| Crystal | Symmetry | Case | Functional | Remark | Result | experimental value |
|---|---|---|---|---|---|---|
| Ge3Si3N8 | P-6 | neutral Ge vacancy, 28-atom cell, from the pure elements | PET-OMat-S (machine-learned potential) | - | ΔEf 8.84 eV | - |
| zinc-blende gallium monoarsenide | - | neutral gallium-on-arsenic antisite defect, As-rich case, periodic cell with 32 atoms | PBE | doubtful: it includes the strain energy of another functional's geometry | ΔEf 2.79 eV | - |
| Nb3B2(100) | P4/mbm, tetragonal | 6.2 Å thick | r2SCAN+rVV10 | - | theoretical energy band gap 0.00 eV | bulk Nb3B2 (P4/mbm): band gap = 0 eV (metallic, no gap) |
| PdNiSi2(010) | Pmn21, orthorhombic | 16.0 Å thick | AM05 | - | work function 4.62 eV | - |
| InGaAlN3 | Imm2, orthorhombic | cadmium incorporated on the indium sublattice, substituted fraction x = 1/5 | revPBE+D3(BJ) | - | total magnetic moment per cell 0.975 μB; maximum site-projected spin moment 0.081 μB | - |
| fcc aluminium(110) | - | 5.7 Å thick | PBEsol | - | surface formation energy 1.04 J/m² | Al (fcc, Fm-3m): mean surface energy = 1.14 J/m² |
| hafnium(IV) sulfide | - | neutral hafnium vacancy in a sheet, Hf-rich case, periodic cell with 36 atoms | RPBE | doubtful: it includes the strain energy of another functional's geometry | ΔEf 9.10 eV | - |
| SnSi4C2Ge3 | Cm | (010) surface, 7.3 Å film | PBEsol | - | surface formation energy 1.18 J/m² | - |
| Al3GaP3As | Cm, monoclinic | - | PBE+rVV10L | doubtful: it includes the strain energy of another functional's geometry | enthalpy of formation -0.51 eV per atom | - |
| CoAgCuPd | P3m1, trigonal | - | MS2 | doubtful: it includes the strain energy of another functional's geometry | enthalpy of formation 0.22 eV per atom | - |
| Al2CoCu(110) | P4/mmm, tetragonal | 4.0 Å thick | SevenNet-0 (machine-learned potential) | - | surface formation energy 1.51 J/m² | - |
| Al2NP | R3m | (11-20) surface, 5.2 Å film | RPBE | - | theoretical energy band gap 0.80 eV | - |
| PtAlGa | F-43m, cubic | - | PBEsol | - | theoretical energy band gap 0.00 eV | - |
| Hf3ZrPt4Ge4 | P-43m, cubic | - | PET-OMat-S (machine-learned potential) | - | speed of sound (shear waves, polycrystal) 2.179 km s⁻¹; elastic Debye temperature θD 269.4 K | - |
| Pb3HgSeTe3 | Amm2, orthorhombic | - | PBEsol | - | V/N 31.8 Å3/atom | - |
| MoReS2Te2 | Cm | - | vdW-DF-cx | doubtful: it includes the strain energy of another functional's geometry | enthalpy of formation -0.32 eV per atom | - |
| Ag2ClBr | R-3m, rhombohedral | mercury incorporated on the silver sublattice, substituted fraction x = 1/14 | LDA | doubtful | substitution energy E_sub 0.42 eV | - |
| CrFeB4 | P-6m2, hexagonal | cobalt incorporated on the iron sublattice, substituted fraction x = 1/4 | WC | doubtful: it includes the strain energy of another functional's geometry | substitution energy E_sub 0.32 eV | - |
| Bi2O2Se | I4/mmm | (101) surface, 3.7 Å film | PBEsol | - | ionization energy 5.12 eV | Bi2O2Se (I4/mmm): ionisation energy = 5.1 eV (n-type, valence band level) |
| CuGa2SiN4 | P-6m2, hexagonal | boron incorporated on the silicon sublattice, substituted fraction x = 1/4 | PBEsol | - | lattice constant a 3.172 Å; c-axis length 9.441 Å; average distance from the dopant site to its 5 nearest neighbors 2.056 Å; ΔV_atom/V_atom -0.088 % | - |
| rhombohedral LaAlO3 | R-3c | - | PBE | - | static k value 29.4 | static permittivity = 24 (pseudocubic) |
| MgSn2GeO4 | - | sheet | LDA | - | highest Γ-point phonon frequency of the simulation cell 612.0 cm⁻¹ | - |
| gamma-trigermanium tetranitride | Fd-3m, cubic | tin incorporated on the germanium sublattice (6-fold site), substituted fraction x = 1/12 | PBEsol | doubtful | substitution energy E_sub 1.15 eV | - |
| cubic perovskite KBiO3 | Pm-3m | - | PBEsol | - | density of states N(E) averaged over approximately EF ± 0.4 eV 0.276 states/eV per atom; Hill-averaged shear modulus GH 71.65 GPa; VRH Young's modulus 175.1 GPa; elastic stiffness coefficient c12 28.19 GPa; elastic stiffness coefficient c44 51.72 GPa; speed of sound (shear waves, polycrystal) 3.300 km s⁻¹ | - |